Simulation summary

When a Cl atom (in C3H7Cl2HfO; bonded to Hf; accepting an H bond from O; one of 2 alike) of the adsorbed product of the step O-HfCl3* + iPrOH → O-HfCl2(OiPr)* + HCl (earlier: HfCl4 binds at O-H and loses Cl as HCl) on α-cristobalite SiO2(101) with 4.9 Q³ silanols/nm² (surface coverage 0.61 nm⁻²) is calculated with r2SCAN on r2SCAN+rVV10 geometries (remark: the product may have lower forms), the Bader charge of Cl (ground state) is -0.66 e, the Bader charge of Cl (with the core hole, counting its charge) is 0.08 e, the adsorbate's gain of Bader electrons with the core hole (which overstates the charge transfer) is 0.14 and the range of the initial-state Cl 2p3/2 shifts over the like atoms (highest less lowest) is 0.05 eV.

When a Cl atom (bonded to Al) of intact adsorbed AlCl3 on clean Ru(0001) surface (surface coverage 0.99 nm⁻²) is calculated with r2SCAN on r2SCAN+rVV10 geometries (remark: at best metastable, as a reacted form is lower), the Bader charge of Cl (ground state) is -0.80 e, the Bader charge of Cl (with the core hole, counting its charge) is -0.04 e and the adsorbate's gain of Bader electrons with the core hole (which overstates the charge transfer) is 0.57.

When a Cl atom (in ClMo; bonded to Mo) of reacted MoCl5 (split into ClMo (on Mo) and 4 × Cl (on Mo)) on clean Mo(110) surface (surface coverage 0.89 nm⁻²) is calculated with r2SCAN on r2SCAN+rVV10 geometries (remark: other products may be lower), the Bader charge of Cl (ground state) is -0.60 e.

When a Cl atom (bonded to Mo; one of 2 alike) of intact adsorbed MoOCl4 on hydroxylated monoclinic HfO2(-111), with 2.3 terminal OH and 2.3 bridging OH per nm² (coverage 0.76 per nm²) is calculated with r2SCAN on r2SCAN+rVV10 geometries (remark: partly dissociated, with a bond stretched by over 18%; a bond of the surface opens; less sure, as electrons probably drifted into a level that the hole pulls down), the Bader charge of Cl (with the core hole, counting its charge) is 0.11 e and the adsorbate's gain of Bader electrons with the core hole (which overstates the charge transfer) is 0.32.